Within PBE, SrCaCd2O4 (P4/mmm) is found to have a density of states within about 0.2 eV of the Fermi level of 0.090 states/eV per atom. ZrHfSiGe (Pm) was studied in TPSS, where its volume equals 18 Å³/atom. Within LDA, MoWO6 (P4/mmm) (+0.5% biaxial strain in the (001) plane) is found to have an energy relative to the unstrained cell of 1.479 meV/atom and a mean in-plane stress, positive in tension of 3.445 GPa. Within PET-OMat-S (machine-learned potential), Cd5Se4Te (C2/m) (remark: without LO-TO splitting) is found to have a highest zone-center phonon of 147 cm-1. Within LDA, rock-salt VN (Fm-3m) (remark: without LO-TO splitting) is found to have a highest zone-center phonon of 414 cm-1. Within PBE+D3(BJ), WNbS2Se2 (Pm) (+1.5% uniaxial strain along [010]) is found to have a lattice constant a of 5.653 Å, a lattice constant b of 3.329 Å, a lattice constant c of 12.38 Å, a density of 7.110 g/cm³, a mean distance to the nearest neighbour of 2.473 Å and a shortest distance from S to its first shell of neighbours of 2.417 Å. Within r2SCAN, Ca3PbF8 (P4/mmm) (+1.8% shear strain between [110] and [001]) is found to have a hole mass (harmonic mean over directions) of 3.113 m_e, an energy relative to the unstrained cell of 0.447 meV/atom and a shear stress of 0.561 GPa. Ga5InP6 (P3m1) was studied in PET-OMat-S (machine-learned potential), where its bulk modulus equals 72 GPa. IrCo3Si4 (R3) was studied in LDA, where its formation energy equals -0.7 eV/atom. Within HSE06@PBE, double perovskite LiSr2ReO6 (Fm-3m) is found to have a computed smallest direct gap of 3.514 eV. MgCd2S3 (P3m1) was studied in PBEsol, where its hole mass (harmonic mean over directions) equals 0.395 m_e. Within revPBE+D3(BJ), Hg6ZnMgSeSTe6 (R3m) (-1.5% biaxial strain in the (0001) plane) (remark: doubtful: so small a gap may close between the k-points) is found to have a computed band gap of 0.0 eV. AlInPAs (Pmm2) (+0.75% biaxial strain in the (001) plane) was studied in PBEsol, where its lattice constant a equals 4.098 Å, its lattice constant b equals 4.125 Å, its lattice constant c equals 5.722 Å, its density equals 4.252 g/cm³, its mean distance to the nearest neighbour equals 2.457 Å and its shortest distance from As to its first shell of neighbours equals 2.466 Å. Within r2SCAN, 4H-Ag (started as P63/mmc) (remark: doubtful: it includes the strain energy of another functional's geometry) is found to have an energy relative to the fcc structure of 3.59 meV/atom. Tl4Pt (Im-3m) (at 4 GPa) was studied in LAK, where its volume equals 31 Å³/atom. LiOH (P4/nmm) (-2% biaxial strain in the (001) plane) was studied in HSE06@PBE, where its computed band gap equals 6.3 eV. LiMn (Pm-3m) was studied in PBEsol (remark: not the ground state), where its density of states within about 0.2 eV of the Fermi level equals 0.988 states/eV per atom, its mean Fermi velocity equals 2.373 10⁵ m/s, its spin polarisation near the Fermi level equals -72.97 % and its largest spin moment on one atom equals 3.552 μB. Within PBEsol, SnTi2Ba3O9 (Pmm2) (+4.5% uniaxial strain along [010], other dimensions held) is found to have a computed smallest direct gap of 2.293 eV. WVNbS8 (Cm) was studied in LDA, where its density of states within about 0.4 eV of the Fermi level equals 0.330 states/eV per atom. Within PBEsol, Co4Zr4Sb3As (P-43m) is found to have a hole mass (harmonic mean over directions) of 1.339 m_e. Within HSE06, LiCuO (Cmme) is found to have a computed smallest direct gap of 2.496 eV. Within PET-MAD-S 1.6 (machine-learned potential), Ni2NBr (P3m1) (at 20 GPa) is found to have a volume of 12 Å³/atom. NbTaNa2O6 (Pmm2) was studied in PBE (remark: doubtful), where its electron effective mass equals 0.43 m_e. Mg4MnO5 (R-3m) was studied in PBE, where its magnetic moment equals 0.5 μB/atom.